When MoOS3W (Imm2, No. 44) is calculated with r2SCAN (remark: doubtful: the cells may differ in a second way, such as a distortion that only some of them made, so their differences needn't come from the stated change), the near-Fermi-level density of states (DOS, window half-width ≈ 0.4 eV) is 0.508 states/eV per atom and the energy difference ΔE with respect to the Amm2 ordered configuration is 32.44 meV/atom. We ran SCAN on SnSi3 (P21/m) and found that its near-Fermi-level density of states (DOS, window half-width ≈ 0.4 eV) is 0.095 states/eV per atom. When MgO8Zr4 (R-3m, No. 166) is calculated with r2SCAN, the near-Fermi-level density of states (DOS, window half-width ≈ 0.4 eV) is 0.262 states/eV per atom. When CuLaO4Sr (Fmm2, No. 42) is calculated with WC, the near-Fermi-level density of states (DOS, window half-width ≈ 0.4 eV) is 0.258 states/eV per atom. We ran r2SCAN+SOC on Cu8HfSc3 (R3m, No. 160) (keeping the Sc3HfIr8 lattice) and found that its near-Fermi-level density of states (DOS, window half-width ≈ 0.4 eV) is 0.820 states/eV per atom. We ran PBEsol on Co4GeNi4Si3 (Pm, No. 6) (+1% axial strain in the [010] direction) and found that its near-Fermi-level density of states (DOS, window half-width ≈ 0.4 eV) is 0.787 states/eV per atom. We ran r2SCAN on NiO3Tl (R3c, No. 161) and found that its near-Fermi-level density of states (DOS, window half-width ≈ 0.4 eV) is 0.139 states/eV per atom, its spin polarisation near the Fermi level is 91.87 % and its maximum local spin moment is 0.992 μ_B. When B7InN8 (Pmm2, No. 25) is calculated with PBE+D3(BJ), the near-Fermi-level density of states (DOS, window half-width ≈ 0.4 eV) is 0.046 states/eV per atom. We ran PBE on HfZr5N6 (P-6m2) and found that its near-Fermi-level density of states (DOS, window half-width ≈ 0.4 eV) is 0.269 states/eV per atom. When Ti2V2S7Se (Pm) is calculated with PBE+D3(BJ), the near-Fermi-level density of states (DOS, window half-width ≈ 0.4 eV) is 0.432 states/eV per atom, the spin polarisation near the Fermi level is -12.82 % and the maximum local spin moment is 0.770 μ_B. When MoNb2S8W (Pmm2, No. 25) (-1% biaxial strain parallel to (010)) is calculated with optB88-vdW, the near-Fermi-level density of states (DOS, window half-width ≈ 0.4 eV) is 0.440 states/eV per atom. When Al9Sr5 (R-3m, No. 166) ((0001)-plane biaxial strain: +2%, cell clamped out of plane) is calculated with vdW-DF2, the near-Fermi-level density of states (DOS, window half-width ≈ 0.4 eV) is 0.450 states/eV per atom. We ran PBEsol on GeNi2Pt2Si (Cm, No. 8) (keeping the Pt2Pd2GeSi lattice) and found that its near-Fermi-level density of states (DOS, window half-width ≈ 0.4 eV) is 0.463 states/eV per atom. We ran MS2 on Hf5Ti3N8 (C2/m) and found that its near-Fermi-level density of states (DOS, window half-width ≈ 0.4 eV) is 0.356 states/eV per atom. When Si2TaZr (Pm, No. 6) is calculated with PBEsol, the near-Fermi-level density of states (DOS, window half-width ≈ 0.4 eV) is 0.443 states/eV per atom. We ran PBEsol on In2SnTi12Tl (P-6m2, No. 187) (+2.25% axial strain in the [0001] direction) and found that its near-Fermi-level density of states (DOS, window half-width ≈ 0.4 eV) is 1.225 states/eV per atom, its strain energy per atom is 5.276 meV/atom and its axial stress under uniaxial loading (tensile positive) is 4.205 GPa.